{"compound": "amorphous InGaZnO4 with 6.9 OH per nm²", "system": "band of the symmetric C-H stretch of CH3 bonded to C (3 modes per cell) at the reacting site before the step O-SiH2(NHtBu)* + H2O → O-SiH2(OH)* + tBuNH2 (earlier: SiH2(NHtBu)2 binds at O-H and loses NHtBu as tBuNH2), 1.2 nm² cell", "method": "PBEsol", "remark": "not checked against measurements; one small patch, and a learned potential made the glass; rough, from few k-points", "total in-plane IR intensity per cell (both components added) [km/mol]": 53}